formula	symmetry	system	functional	DOS near EF (about ±0.4 eV) [states/eV per atom]
TiPt9Pd2	P4/mmm	neutral Ti on the Pt site (site 1 of 4), 24-atom cell	r2SCAN meta-GGA	1.064